Within r2SCAN on HSE06 geometries, a vacancy of C next to interstitial H in C in Fd-3m (charge 0, spin 3/2, about C3v symmetry) (remark: such values missed their lab check; a state with opposed spins is lower; not HSE06's ground state; not corrected for spin contamination) is found to have a ZFS parameter D (spin-spin only) of 1974 MHz and a spin-spin ZFS parameter abs(ESS) of 0.00 MHz.

Ga on Si's site next to N on O's site in alpha-quartz SiO2 in P3221 (charge 0, spin 1, about C1 symmetry) was studied in PBEsol on HSE06 geometries (remark: such values missed their lab check; not corrected for spin contamination; values under 150 MHz may be the supercell's), where its ZFS parameter D (spin-spin only) equals 42241 MHz and its spin-spin ZFS parameter abs(ESS) equals 75 MHz.

A C antisite on the Si site paired with a vacant Si site in 4H-silicon carbide in P63mc (S = 1 defect in 4H, Q = -2, occupying Si_h and Si_k, ~C1 symmetry) was studied in DD-PBE0 on HSE06 geometries (remark: such values missed their lab check; not corrected for spin contamination; D's sign means little), where its ZFS parameter D (spin-spin only) equals 2228 MHz and its spin-spin ZFS parameter abs(ESS) equals 683 MHz.